formula & symmetry & system & theory & result \\
\hline
Sr2MnMgO2Se2 & Cm & - & HSEsol & mean electron effective mass 0.28 electron masses \\
Co2NiIn2 & R3m & on the lattice of Co2NiAl2 & PBEsol+DMFT & largest lasting moment of a d shell in the paramagnet 0.600 μB; largest instantaneous moment of a d shell 1.450 μB; mass enhancement of the quasiparticles 1.901 \\
TiAgCu & I4mm, no. 107 & - & BEEF-vdW & lowest optical phonon at the zone centre (negative if imaginary) 157.2 cm⁻¹ \\
Zr6InGa2N3 & C2/m, no. 12 & - & MACE-MPA-0 (machine-learned potential) & formation energy -1.1 eV per atom \\
HfTi3Ru2Pt2Sb4 & C2 & - & GGA-PBEsol & volume 19 Å³ per atom \\
AlBiO3 & C2/m, no. 12 & +1% equibiaxial strain in (001) & GGA-PBEsol & calculated band gap 2.4 eV \\
Y2In & P6_3/mmc, no. 194 & - & PBEsol+SOC & density of states within about 0.2 eV of the Fermi level 1.392 states/eV per atom \\
ScNiSn & F-43m & - & MS2 & density of states within about 0.2 eV of the Fermi level 0.989 states/eV per atom; mean Fermi velocity 3.105 10⁵ m/s \\
GaBP2 & P3m1 & +1% uniaxial strain along [1-100] & M06-SX & calculated band gap 1.0 eV \\
RbB2NbO6 & R-3, no. 148 & - & DD-r2SCANH & calculated band gap 5.3 eV \\
Ti2FeH2 & I4/mmm, no. 139 & - & MS-PBEl & volume 9 Å³ per atom \\
ScTlGeBr6 & P312, no. 149 & - & CAM-B3LYP & calculated band gap 6.4 eV \\
InAl2N3 & P-3m1 & +1.6% uniaxial strain along [11-20] & PET-OMat-S (machine-learned potential) & volume 10 Å³ per atom \\
LuAu4In & Cmmm & - & r²SCAN & resistivity at 300 K 17 μΩ cm \\
CsRbCaBr4 & I4mm, no. 107 & - & GGA-PBEsol & hole mass (harmonic mean over directions) 2.131 m_e \\
Ba2PbS3 & P-3m1 & - & SCAN+rVV10 & calculated smallest direct gap 2.306 eV \\